{"formula": "amorphous InGaZnO4 of low density (5.24 g/cm³)", "case": "O atom (bonded to 1 In, 1 Ga and 1 Zn at 1.92 to 2.17 Å), defect-free, quenched sample 2", "xc": "r²SCAN", "remark": "such values missed their lab check; a learned potential made the glass", "¹⁷O quadrupolar coupling constant C_Q [MHz]": 3.71, "electric field gradient asymmetry parameter": 0.81}